Within DFT-PBEsol, Al2CO in P-4m2, #115 is found to have a lowest zone-centre optic mode frequency (negative when imaginary) of 299.5 cm⁻¹, a mean phonon thermal conductivity κ_ph at a temperature of 300 K of 54.79 W/(m·K), a κ_L perpendicular to c at 300 K of 61.85 W/(m·K), a c-axis component of the lattice thermal conductivity tensor at 300 K of 40.66 W/(m·K) and an average lattice thermal conductivity of the isotopically pure crystal at 300 K of 54.90 W/(m·K).
Within DFT-PBEsol, Be4SeO3 in P-43m, #215 is found to have a cell volume per atom of 9.1 Å^3/atom.
Within DFT (LDA), NbSnS2Se2 in P-6m2 (at 1.5 GPa) (remark: without LO-TO splitting) is found to have a highest phonon wavenumber at q = 0 (without LO–TO splitting) of 370 cm⁻¹.
Cu2HgSiSe2Te2 in C2 was studied in PET-MAD-S 1.6 (machine-learned potential), where its K_0 equals 57 GPa.
NaAg4I5 in I4/mmm, #139 was studied in EV93, where its average electron effective mass equals 0.49 mₑ.
Within hybrid DFT (HSE06), Ta2Mo3W in Cmmm, #65 is found to have a mean density of states in a window of roughly ±0.4 eV centred on E_F of 0.427 states/eV per atom, a Γ-point frequency of the computational cell's topmost phonon branch of 253.5 cm⁻¹ and a formation energy referenced to the Cmmm phases of Ta5W and Mo5W of -163.5 meV atom⁻¹.
TiGaSi in Cmcm was studied in r2SCAN+SOC, where its cell volume per atom equals 14.9 Å^3/atom.
Within r2SCAN+SOC, Ba3SrIn4N4 in I4mm, #107 is found to have an E_f of -0.52 eV atom⁻¹.
Within DFT (r2SCAN), Ca3ZnAl3Ga2 in P-62m, #189 (keeping the Ca3ZnAl3Sn2 lattice) is found to have a basal-plane ρ_e-ph at 300 K of 59.92 μΩ·cm, a c-axis resistivity due to electron-phonon scattering at 300 K of 34.70 μΩ·cm, an electron-phonon coupling constant λ of 0.483 and an electron mean free path at 300 K of 4.802 nm.
Zr2NiGe in P21/m, #11 was studied in hybrid DFT (HSE06), where its cell volume per atom equals 17.8 Å^3/atom.
PbSiGe2 in C2/m, #12 was studied in hybrid DFT (HSE06), where its mean density of states in a window of roughly ±0.2 eV centred on E_F equals 0.026 states/eV per atom.
Within DFT-PBEsol, HfZrGe2 in R-3m, #166 is found to have a cell volume per atom of 19.6 Å^3/atom.
Ti2MoRu in Fm-3m, #225 was studied in PET-OMAD-S (machine-learned potential), where its K_0 equals 187 GPa.
Within LAK, WVSi2 in P4mm, #99 is found to have an E_f of -0.25 eV atom⁻¹.
normal spinel CuGa2O4 was studied in r2SCAN+D3(BJ)-ATM (remark: doubtful: the cell's symmetry or starting geometry may have kept it from a lower structure), where its mean density of states in a window of roughly ±0.4 eV centred on E_F equals 0.421 states/eV per atom.
zinc-blende GaN (shear strain of +3.6% between the [110] and [001] directions) was studied in PBEsol on HSE06 bands + SOC, where its μ_n (directional avg., T = 300 K) equals 2054 cm²/(V s) and its hole mobility at 300 K averaged over x, y and z equals 165.7 cm²/(V s). When unstrained GaN (zincblende, F-43m) is measured, the hole mobility is 350 cm²/(V s) (300 K). When unstrained GaN (β, F-43m) is measured, the electron mobility is 760 cm²/(V s) (300 K, Hall mobility, relatively pure samples).
YCoSn2 in Cmcm, #63 was studied in DFT-PBEsol, where its lowest zone-centre optic mode frequency (negative when imaginary) equals 73.30 cm⁻¹.
Within PET-OMat-S (machine-learned potential), Sr2Ni2Ru2Si3Ge in C2, #5 (biaxially strained by +1.5% in the (001) plane) is found to have a cell volume per atom of 18.3 Å^3/atom.
Within hybrid DFT (HSE06), Cs2AuGaH6 in Cm, #8 (remark: doubtful: it relaxed to a cell whose proportions differ from the given one's by over 8%; without LO-TO splitting) is found to have a highest phonon wavenumber at q = 0 (without LO–TO splitting) of 2060 cm⁻¹.
Within MS2, NbSi4C5 in I-4m2, #119 is found to have a computed E_g of 0.00 eV.
Within DFT-PBEsol, Au5Ag in P4/mmm, #123 is found to have a mean density of states in a window of roughly ±0.2 eV centred on E_F of 0.305 states/eV per atom, a free-carrier plasma energy averaged over all directions of 8.600 eV, an unscreened plasma energy in the basal plane of 8.853 eV, a Drude plasma frequency for light polarized along c of 8.070 eV, an orientation-averaged ρλ product of 8.762 10⁻¹⁶ Ω m² and a product of resistivity and electron mean free path in the ab plane of 8.216 10⁻¹⁶ Ω m².
Ba2SnPbO6 in C2/m, #12 (+1% [100] uniaxial strain) was studied in DFT-PBEsol, where its lowest zone-centre optic mode frequency (negative when imaginary) equals 44.82 cm⁻¹.
Within PET-MAD-S 1.6 (machine-learned potential), SnGe7C4 in P3m1, #156 (-0.5% [11-20] uniaxial strain) is found to have an energy difference ΔE with respect to the unstrained lattice of 0.196 meV atom⁻¹ and a uniaxial stress σ (positive in tension) of -0.872 GPa.
Within optB86b-vdW, SrMgCu2 in R3m, #160 (remark: doubtful: it includes the strain energy of another functional's geometry) is found to have an E_f of -0.04 eV atom⁻¹.